Computed values

Task: estimate the r2SCAN result for an In atom (bonded to 5 O; to 6 O without the defect; 2.49 Å from the defect) at an O vacancy (charge +2; the missing O was bonded to 2 In and 1 Ga; nearest metals In at 2.1 Å, Ga at 2.2 Å, In at 2.5 Å, In at 2.9 Å and In at 3.1 Å) in In-Ga-O in the amorphous phase (In:Ga at. ratio 1:2) (remark: not checked against measurements; a learned potential made the glass; includes a lasting rearrangement of the glass; without the cell's charged background, about 0.2 eV higher per unit of positive charge; with the core hole its sign may differ).
Answer: initial-state indium 1s core-electron binding energy minus its mean value in the film without defects 0.10 eV and In 1s BE shift (initial state only, same atom, defective minus pristine) 0.27 eV

Task: estimate the LDA on r2SCAN+rVV10 geometries result for a freestanding ZrO2 membrane with (001) faces and 6 cation layers, derived from the polar oIII polymorph (Pca2_1) (polar axis c, with 1 × (O²⁻ added on the positive face and O²⁻ taken off on the negative face) per 27 Å² cell, faces named by its polarization as cut) (remark: not checked against measurements; the film left that phase as it relaxed, and what it became depends on the search).
Answer: electron potential energy in vacuum outside the positive polar surface minus that outside the negative one 0.00 eV

Q: What does transition-state theory on RPBE with PBEsol's prefactor give for the W monomer on a monolayer of Ir strained pseudomorphically to Rh(111) (remark: not checked against measurements; the added element's arrangement is assumed)?
A: The per-path rate constant for hopping in the lowest-barrier direction at 25 °C is 500 s⁻¹, the per-path rate constant for hopping in the lowest-barrier direction at 100 °C is 46000 s⁻¹, the per-path rate constant for hopping in the lowest-barrier direction at 250 °C is 8.1e+06 s⁻¹ and the per-path rate constant for hopping in the lowest-barrier direction at 400 °C is 1.4e+08 s⁻¹.

Task: estimate the r2SCAN+rVV10 on rev-vdW-DF2 geometries result for an ordered monolayer of the amine C4H11N (R-NH2 → RNH2*, R = butyl) on clean RuAl(110) surface (Γ = 3.19 molecules nm⁻², 2/cell) (remark: this kind of calculation missed its lab check; r2SCAN+rVV10's magnetism here may be an artefact; such changes were mostly too negative).
Answer: ΔΦ -2.39 eV